With HSE06 on r²SCAN geometries, we obtain for an O atom (bonded to 1 In and 3 Zn; 3.04 Å from the defect) at an O vacancy (charge +2; the missing O was bonded to 4 Zn; nearest metals Zn at 2.5 Å, Zn at 2.6 Å, Zn at 2.6 Å, Zn at 2.9 Å and Zn at 3.0 Å) in In-Ga-Zn oxide (amorphous, 5:1:6 metal atomic ratio) (remark: such values missed their lab check; a learned potential made the glass) a NQCC C_Q for ¹⁷O of -2.21 MHz. Calculations on the band of the Hf-O stretch of OH bonded to two Hf (mixed with the bend of OH bonded to two Hf; the higher in wavenumber of 2 such; one mode per cell) at the reacting site before the step O-HfCl3* + H2O → O-HfCl2(OH)* + HCl (earlier: HfCl4 binds at O-H and loses Cl as HCl) on hydroxylated monoclinic HfO2(-111) slab carrying 2.3 bridging and 2.3 terminal OH groups per square nanometer (1.3 nm² surface cell) with r²SCAN+rVV10 (remark: not checked against measurements; less sure, as it couples to atoms that were held) yield an infrared intensity I_⊥ (per cell, field perpendicular to the surface plane) of 0.2 km/mol. With RPBE//rev-vdW-DF2, we obtain for cyclo[CH2CH2CHCHCH]* → CpH* + H* on Al-terminated Ni2Al3(10-11) a reaction barrier measured from the adsorbed reactant of 1.18 eV. With r²SCAN+rVV10, we obtain for a gain peak (mostly the O-H stretch of OH bonded to two Zn) in the infrared difference spectrum (after less before, reacting groups only, field normal to the surface, 20 cm-1 line width) of the step O-H* + O-AlMe2* → (O)2AlMe* + CH4 (earlier: AlMe3 monomer binds at O-H and loses Me as CH4) on amorphous InGaZnO4 surface model (OH coverage = 6.9 nm⁻²) (1.2 nm² surface cell) (remark: not checked against measurements; one small patch, and a learned potential made the glass; noisy force constants; the product may have lower forms) a per-cell gain in infrared absorption intensity, given as that of one equally tall line of 15 km/mol. Calculations on an ordered monolayer of the thiol C6H6S (R-SH → RS* + H*, R = phenyl, H* on a surface anion) on bare hexagonal La2O3(0001) (2.99 molecules per nm², 2 per cell) with optB88-vdW on rev-vdW-DF2 geometries (remark: not checked against measurements; includes a rearrangement of the surface) yield a reaction energy per molecule relative to the uncoated surface and gas-phase molecules (negative = favorable) of -1.68 eV. Calculations on C2H5 on acac-precovered Mo(110) (2.3 acac/nm²) (1.75 nm² cell, acac: acetylacetonate) with rev-vdW-DF2 (remark: this method missed its lab check on clean surfaces; the layer has a lower arrangement that the search missed) yield an E_form using CH4 gas and H2 gas as references of 0.67 eV. Calculations on an O vacancy in amorphous Sn-Zn oxide (Sn:Zn = 1:1) (mean over 3 sites with 1 Sn + 3 Zn around the O site) with HSE06 (remark: a learned potential made the glass; not checked against measurements; the RPA puts such levels lower in energy; some of its traps are shallow in r2SCAN, and may ionise in a larger cell) yield an E_CBM - E(0/2+) of 0.07 eV, a CTL (+2/0) depth from the CBM, including any downhill hop at each charge of -0.17 eV and a +2/0 transition level below the conduction band, with both charges kept at one site of 0.14 eV. With LAK on r²SCAN geometries, we obtain for MgZnO2 (Pmc2₁) with In replacing 3.12% of the Mg atoms, a dopant density of 6.6×10²⁰ cm⁻³ (ordered alloy, periodically repeated neutral dopants, lattice constants fixed at the undoped r2SCAN values, no SOC) (remark: the same calculation in HSE06 missed its lab check) a theoretical electron-induced band gap change in the pristine host (jellium model, equal carrier density) of -0.004 eV, a blue shift of the absorption edge of the undoped host at the same electron concentration in jellium of 0.742 eV, a m*_e,opt of the undoped host at matched carrier density with jellium compensation of 0.440 m_0 and an unscreened ω_p of the jellium-compensated pristine host at equal electron concentration of 1.44 eV.